First-principles data

Compound & Space group & Case & Functional & Remark & Result \\
\hline
zinc-blende ZnSe & F-43m & Li on Zn's site next to a vacancy of Zn, charge -1, Cs symmetry, local vibrational mode: the 2nd highest of 2 & r2SCAN meta-GGA & - & harmonic wavenumber 364 cm^-1; ω_harm (64-site cell, 1 k-point) 371 cm^-1; ω_harm (⁶Li substituted for ⁷Li at the defect Li) 391 cm^-1 \\
(110) face of bare tantalum & - & ordered monolayer of the phosphonic acid C6H7O3P (R-PO(OH)2 → RPO3* + H2, R = phenyl), 4.35 molecules per nm², 2 per cell & BEEF-vdW on rev-vdW-DF2 geometries & not checked against measurements & reaction energy per molecule relative to the uncoated surface and gas-phase molecules (negative = favorable) -3.86 eV; WF of the uncoated surface 5.01 eV \\
fourth transition state in the aqueous cleavage of the Si-O bond of Si(OSiH3)2(O⁻)-OSiH3 (a cluster model of SiO2 in an alkali) by water (helped by H3PO4) & - & 3 further explicit waters, etchant at 1 mol/L, associative path; at this point: Si-O breaks & ωB97M-V/SMD//B3LYP-D4 & - & Wiberg bond index of the Si–O bond to the leaving group 0.23; IAO charge on the central Si atom 1.88 e; net atomic charge of the leaving O from IAO population analysis -0.86 e \\
polar orthorhombic (Pca21) HfO2 with Al on 6.25% of the cation sites and Ta on 6.25% of the cation sites & - & (001) film at -2% biaxial strain, one quasi-random Hf28Al2Ta2O64 cell, lowest unconstrained path found for polarization reversal in 32 formula units & DFT-LDA & not checked against measurements; the path passes a structure below both polar states & ΔEsw (switching barrier) 37.0 meV per formula unit \\
AlN & - & Be–vacancy complex (Be_Al–V_Al), charge -1, spin 3/2, about Cs symmetry, nucleus: N with 3 Al at 1.87 Å, 3.44 Å from the atom with the most spin & HSE06 hybrid DFT & a state with opposed spins is lower; the ground state is unsure & local p-channel spin population (PAW-sphere projection) 0.487 electrons \\
NiSi2 & #225 & randomly placed Cl atoms on Si sites, 2.9 per 100 lattice sites, or 4% of the Si sites & r2SCAN on PBEsol geometries & many defects may have changed form on relaxing & approx. Ni share of PDOS(EF) 66 %; approx. Si share of PDOS(EF) 32 %; approx. Cl share of PDOS(EF) 2 % \\
OH-covered amorphous SiO2 (4.1 nm⁻²) & - & etch step (*O)2Si(OH)2 + HF(g) + NH3(g) → (*O)2SiF(OH) + H2O(g) + NH3(g) (HF replacing OH, with NH3 as the proton's relay), at a site where one Si atom starts bonded to O at 1.60, O at 1.63, O at 1.64, O at 1.64 Å, 1.45 nm² cell & RPBE//r2SCAN+rVV10 & not checked against measurements; a proton is already shared or passed in the adsorbed state; one patch of a glass that a learned potential made; one site of one small amorphous model; the surface is metastable, as it has a lower form & total binding energy of the two co-adsorbed molecules before reaction (negative if bound) -1.20 eV \\
Cl-terminated (-111) surface of monoclinic HfO2 with 9.2 Cl atoms per nm² & - & ligand transfer Cl* + Si(CH3)3(NMe2) → NMe2* + SiCl(CH3)3, which hands NMe2 to a top Hf atom (originally bonded to 4 O and 3 Cl), 1.31 nm² cell & r2SCAN+rVV10 & this method missed its lab check on barriers; a higher saddle may lie on the way; includes the strain of a crowded layer & activation barrier relative to the adsorbed state 2.74 eV; transition-state energy relative to the separated reactants 2.25 eV; effective barrier including desorption, defined as the largest rise from any state to a later state 2.74 eV \\
HCl-dosed β-Si3N4(0001) with 6.0 nm⁻² OH and 6.0 nm⁻² NH, at HCl coverage 0.7 nm⁻² & - & 1.50 nm² cell & r2SCAN+rVV10 & the starting surface has a lower form & mean net atomic charge (Bader) before modification, surface N that gains 1 added H neighbours -2.01 e; Q_Bader (mean, after modification) of surface N bonded to 1 added H -1.78 e; average initial length of the N–Si back bonds left unbroken by the modification, for surface N atoms that bond to 1 added H 1.720 angstrom; mean bond distance from surface N carrying 1 added H to its back-bonded Si neighbours, intact bonds, after modification 1.831 angstrom \\
V_O+H near the a-Al2O3/ZnO(11-20) interface & - & 0.5 Å into the amorphous Al2O3 from interface 1 & HSE06 hybrid DFT & one site in one model; one charge is only metastable; the passivant doesn't stay bonded at the defect; its depth differs with its charge; this method missed its lab check & trap energy ET − EV for the +3/+1 transition, with respect to the ZnO valence band 2.53 eV \\
Sc/W co-doped tetragonal HfO2 (P42/nmc) with 12.5% Sc and 6.25% W on the cation sites & - & stress-free, one quasi-random Hf26Sc4W2O64 cell & DFT-LDA & the same calculation in r2SCAN+rVV10 missed its lab check; the tetragonal cell is distorted, and is tetragonal only on average & tr(ε^S)/3 (static, relative) 31.0; minimum principal static dielectric constant (clamped, constant strain) 22.8; intermediate principal static κ at fixed strain 33.2; highest principal static relative permittivity at constant strain 37.1 \\
amorphous indium gallium zinc oxide with an atomic ratio of In:Ga:Zn = 3:1:1 & - & O atom (bonded to 2 In and 2 Zn; 3.54 Å from the defect) at an O vacancy holding one H (charge -1; as H on metal; the missing O was bonded to 2 In and 2 Zn; nearest metals Zn at 1.7 Å, In at 1.9 Å, Zn at 2.2 Å, In at 2.4 Å and Zn at 3.3 Å) & HSE06 on r2SCAN geometries & such values missed their lab check; a learned potential made the glass; it may ionize in a larger cell; metals trap two of the electrons, and in HSE06 such forms are almost never as stable as charge +1; the sign means little, as η is near 1 & NQCC C_Q for ¹⁷O -3.06 MHz \\
gas-phase dissociation Rh(NH3)⁻ (in loosely held pieces) → Rh⁻ + NH3 & - & - & ωB97M-V//ωB97X-D3(BJ) & not checked against measurements; an atom's spin-orbit lowering may be too small & 0 K dissociation energy 0.22 eV \\
bilayer of a-Al2O3 on top of a-InGaZnO4 & - & Ga atom (bonded to 3 O at 1.78 to 1.89 Å and 1 N at 1.96 Å; bonded to the added N; 4.2 Å into the amorphous InGaZnO4 from the interface) at an O vacancy with added N (charge +4; spin moment 1 μB; 3.4 Å into the amorphous InGaZnO4 from the interface) in a stack & r2SCAN ΔSCF on HSE06 geometries & atoms' shifts narrowly missed their lab check; one small model of the interface; the mean of any spin-split line; includes a wider rearrangement of the stack; an unsure alignment; atoms move off their sites; the defect has rebonded away from its first site & XPS binding-energy shift of Ga 2p from the same atom's defect-free value 0.65 eV \\
amorphous In-Ga-Zn oxide (In:Ga:Zn = 1:3:2) & - & O atom (neighbours Ga at 1.93 Å (which has 4 O), Ga at 1.93 Å (4 O), Zn at 1.99 Å (4 O), Zn at 2.16 Å (4 O); 1.76 Å from the defect) at an O vacancy (charge +2; the missing O was bonded to 1 In, 1 Ga and 2 Zn; nearest metals Ga at 2.0 Å, Zn at 2.1 Å, Zn at 2.5 Å, In at 2.7 Å and Ga at 3.5 Å), 1 eV broadening, energy scale calibrated to ZnO's measured peak & r2SCAN with a full core hole & not checked against measurements; a learned potential made the glass; includes a lasting rearrangement of the glass & O K-edge absorption intensity at the top of peak 1 of 3 (as a cross section) 1.78 Mb; O K-edge XANES peak height (absolute cross section, 2nd of 3 peaks) 0.70 Mb; O K-edge absorption cross section at the 3rd of 3 peaks 0.44 Mb \\
amorphous indium gallium zinc oxide with an atomic ratio of In:Ga:Zn = 2:3:1 & - & In atom (bonded to 5 O; to 6 O without the defect; 3.95 Å from the defect) at an O vacancy holding two H (charge +2; as one H on metal and a hydroxyl; the missing O was bonded to 1 In and 2 Ga; nearest metals Ga at 1.8 Å, In at 2.2 Å, Ga at 2.5 Å, Ga at 3.4 Å and Ga at 3.8 Å) & HSE06 on r2SCAN geometries & such values missed their lab check, which had only other elements; a learned potential made the glass & quadrupole coupling constant C_Q of ¹¹⁵In -127 MHz \\